Calculations on HfTeS (#10) (temperature: 600, doping: 20) with r²SCAN yield an n-type Fermi surface complexity factor Nv*K* at 10²⁰ cm⁻³ and 600 K of 1.6, a Fermi surface complexity factor at 600 K for a hole concentration of 10²⁰ cm⁻³ of 0.7 and a two-signed Seebeck coefficient S (T = 600 K) of 46 μV K⁻¹.